Simulation summary

As measured, FeTa2O6 (P42/mnm) has an ordered moment of 4.08 μB (for Fe). PBEsol gives FeTa2O6 (space group C2/m) a largest spin moment on one atom of 3.555 μB.
HISS predicts that the (11-20) surface of CsMnBiCl6 (space group P312) (10.2 Å film) has a largest spin moment on one atom of 4.621 μB.
HSE06 predicts that monoclinic RbMgMnCl₆ (100) (space group C2, no. 5) (6.5 Å thick film) has a largest spin moment on one atom of 3.774 μB.
As measured, ZnV2O4 (phase not stated) has an ordered moment of 0.8 μB (for V, 4.2 K). WC gives rhombohedral ZnV₂O₄ (space group R3m, no. 160) a largest spin moment on one atom of 1.908 μB.
HSE06 gives tetragonal KNa₂NiO₂ (space group I4/mmm, no. 139) a largest spin moment on one atom of 0.924 μB.
HSE06 predicts that the neutral point defect Nᵢ in orthorhombic Ca₃InN₃ (space group Cmcm, no. 63) (28-atom host supercell) (remark: doubtful: the result may have an error that comes from the set-up or the analysis) has a largest spin moment on one atom of 0.151 μB.
HSE06 predicts that monoclinic Gd₂SCl₄ (001) (space group C2/c, no. 15) (6.8 Å thick film) has a largest spin moment on one atom of 7.007 μB.
r2SCAN+rVV10 gives monoclinic CsRb₂Cr₃Se₆ (space group Cm, no. 8) a largest spin moment on one atom of 3.119 μB and an energy of mixing from RbCrSe2 and CsCrSe2 in the R3m structure of 4.439 meV/atom.